amorphous SiO2 with 4.1 OH per nm², band of the O-H stretch of hydrogen-bonded OH bonded to Si (the higher in wavenumber of 2 such; one mode per cell) at the reacting site before the step O-H* + O-MoCl4* → (O)2MoCl3* + HCl (earlier: MoCl5 binds at O-H and loses Cl as HCl), 1.5 nm² cell by r2SCAN+rVV10 (remark: such values missed their lab check in r2SCAN+rVV10; one small patch, and a learned potential made the glass) → harmonic wavenumber 3691 cm-1, harmonic wavenumber with D in place of H 2691 cm-1
W/o-Hf₀.₅Zr₀.₅O₂/W stack in short circuit ((001)-oriented Pca2_1 film, (110)-oriented metal), 8 cation planes thick, ordered alloy, bcc W strained to fit the film, abrupt single-domain model, polarization counted from cubic fluorite, with 1 O added for each outermost cation at its top interface, at the top electrode by PBEsol with a finer k-mesh on r2SCAN+rVV10 geometries (remark: the same calculation in r2SCAN+rVV10 missed its lab check; includes any change in the interface's bonding) → change in the electron barrier on polarization switching (pointing away from the electrode minus toward it) 0.52 eV
zinc-blende SiGe (F-43m), Ni on Si's site, an ordered alloy, in its lowest form at each charge by DD-r2SCAN (remark: the same atoms are lower as another defect; the spin is unsure; not checked against measurements) → transition level above valence band (0/-1) 0.47 eV, pressure coefficient of the transition level's height above the valence band (0/-1) -3 meV/GPa, pressure coefficient of the transition level's depth below the conduction band (0/-1) -13 meV/GPa
cubic boron monoarsenide (F-43m), Ni dopant on a B site, most stable geometry for each charge state by HSE06 (remark: not checked against measurements) → lowest principal value of the elastic dipole (positive if it expands the crystal) (charge -1, Fermi level at the valence band top) 6.9 eV, middle principal value of the elastic dipole (positive if it expands the crystal) (charge -1, Fermi level at the valence band top) 7.5 eV, highest principal value of the elastic dipole (positive if it expands the crystal) (charge -1, Fermi level at the valence band top) 16.1 eV
silicon carbodiimide nitride (Si₂CN₄) (Aea2), interstitial Co atom by G0W0@r2SCAN + r2SCAN relaxation energies (remark: a lower state may be missing; less sure for a partly filled d or f shell; an unsure finite-size correction; the carriers may be the host's own; a charge may not be stable; the host's gap may be too narrow; not converged with the cell's size; not checked against measurements) → transition level above valence band (-2/-3) 6.00 eV
epitaxial Zr film lattice-matched in plane to bare cubic TaN(100) by r2SCAN+rVV10 (remark: this method missed its lab check on wetting; includes a change of the substrate itself; a soft, vacancy-free slab, unlike the real crystal) → energy per atom to add monolayer 3 from the unstrained bulk metal -0.13 eV
rutile titanium(IV) oxide (P4₂/mnm), Tc dopant on a Ti site, charge 0, spin 3/2, about D2h symmetry, nucleus: Ti with 6 O at 1.92 to 1.99 Å, 3.57 Å from the atom with the most spin, mean of 4 alike by PBEsol on HSE06 geometries (remark: hardly checked against measurements for such a metal) → isotropic ⁴⁷Ti hyperfine coupling a -1.03 MHz, axial ⁴⁷Ti hyperfine coupling b (A∥ = a + 2b) -0.25 MHz
PtCl₂(CO)₂···(CH₃)₂NNH₂ reactant complex on the gas-phase protonolysis pathway to Pt(CH₃N(CH₃)NH)Cl(CO)₂ + HCl, spin multiplicity 1 by ωB97M-V//ωB97X-D3(BJ) (remark: not checked against measurements) → enthalpy at 298 K relative to the separated reactants -40.0 kJ/mol
reaction Al(CH3CH(CH2)CH3)2(dmap)* → Al(CH3CH(CH2)CH3)2* + dmap* on Al/Cu-terminated θ-CuAl2(101), dmap: 1-dimethylamino-2-propoxide by optB88-vdW//rev-vdW-DF2 (remark: this method puts whole depositions too far uphill) → reaction energy (each species adsorbed separately) 0.10 eV
slab model of the orthorhombic Pca21 Hf₀.₅Zr₀.₅O₂ (111) surface (free-standing, 5 cation layers), alternating hafnium and zirconium planes, polar along c, oxygen atoms added in peroxide form, 4 for every 45 Å² of each face by LDA on r2SCAN+rVV10 geometries (remark: not checked against measurements; includes the effect of the field from its faces' net charge) → excess energy per surface area (mean of both faces, relative to the crystal and free O2 at 0 K) 1.635 J/m², energy relative to the bulk monoclinic (P21/c) phase and free O2 at 0 K 506.4 meV per cation, energy change from the bare film (per O added as a peroxide, taking up O2, negative if favorable) 0.031 eV
clean bixbyite Sc₂O₃(111), reaction Sc* + Hacac(g) → Sc(acac)* + H* (on O) at a top Sc atom (originally bonded to 5 O), surface area of 1.67 nm² per cell by rev-vdW-DF2//r2SCAN+rVV10 (remark: not checked against measurements; a state may be metastable) → reaction energy of the ligand's uptake -2.20 eV
titanium monosilicide (TiSi) (Pnma), solute In atoms, chemical-potential range limited by precipitation of the pure elements or by vacancies forming spontaneously, without other compounds as competing phases by PBEsol on r2SCAN geometries (remark: the same calculation in r2SCAN missed its lab check) → equilibrium activation energy of diffusion by Si vacancies, from its most stable site (Ti-rich) 4.25 eV, equilibrium activation energy of diffusion by Si vacancies, from its most stable site (Si-rich) 5.96 eV
an O vacancy with added 2 H near the interface of Hf0.5Zr0.5O2/SiO2 on Si(001), 0.1 Å into the amorphous Hf0.5Zr0.5O2 from interface 2, the first interface of SiO2 with Hf0.5Zr0.5O2 by TASK (remark: one site in one model; one charge is only metastable; includes a wider rearrangement of the stack; its depth differs with its charge; the same calculation in HSE06 missed its lab check) → transition level above valence band of Si (+1/0) -1.87 eV
magnesium difluoride (MgF₂) (P4₂/mnm), rutile-type, pulled along [001] with all other stress components at zero by RPBE (remark: past the first instability in r2SCAN) → true tensile stress (at 20% tensile strain) 16.5 GPa, true tensile stress (at 22.5% tensile strain) 17.1 GPa, true tensile stress (at 25% tensile strain) 17.5 GPa, true tensile stress (at 27.5% tensile strain) 17.7 GPa, true tensile stress (at 30% tensile strain) 17.7 GPa, true tensile stress (at 32.5% tensile strain) 17.6 GPa
bare Pt(111) surface, Si atom (in SiH2; bonded to 2 H, and to 2 Pt of the surface) of the adsorbed product of the step SiH2Cl* → SiH2* + Cl* (earlier: SiH2Cl2 dissociates at its bond to Cl), coverage 0.94 × 10¹⁴ cm⁻² by r2SCAN ΔSCF on r2SCAN+rVV10 geometries (remark: its lab check passed, but had no case like this; the program warned about the relaxation's electronic state; the product may have lower forms) → core-level Si 2p3/2 binding energy (from the Fermi level, calibrated to one measured line) 99.32 eV
monoclinic HfO2 (P21/c), Mg on Hf's site next to W on Hf's site, in its lowest form at each charge by HSE06 (remark: the supercell may bias an open shell's anisotropy; not checked against measurements) → transition level above the valence band top at a hydrostatic volume change of -1.5% (-1/-2) 4.065 eV, transition level above the valence band top at a hydrostatic volume change of +1.5% (-1/-2) 3.949 eV, transition level above the valence band top at -2% biaxial strain in the (001) plane (-1/-2) 4.205 eV, transition level above the valence band top at +2% biaxial strain in the (001) plane (-1/-2) 3.849 eV, transition level above the valence band top at -1% strain under uniaxial stress along [100] (-1/-2) 4.063 eV, transition level above the valence band top at +1% strain under uniaxial stress along [100] (-1/-2) 3.935 eV